Calculations on Ta₁₁NbCr₄ (Pm-3m, no. 221) with r2SCAN yield a density of electronic states g(E) within roughly 0.4 eV on either side of the Fermi level of 1.188 states/eV per atom.
Calculations on InGa₂NAs₂ (P3m1, no. 156) with PBEsol+D3(BJ) yield a density of electronic states g(E) within roughly 0.4 eV on either side of the Fermi level of 0.139 states/eV per atom.
Calculations on SrLa3Mg4 (Cmmm) with vdW-DF-cx yield a density of electronic states g(E) within roughly 0.4 eV on either side of the Fermi level of 1.016 states/eV per atom.
With optPBE-vdW, we obtain for La₃InN₂ (P6₃/mmc, no. 194) (cell parameters taken from Y₃InN₂) a density of electronic states g(E) within roughly 0.4 eV on either side of the Fermi level of 0.660 states/eV per atom.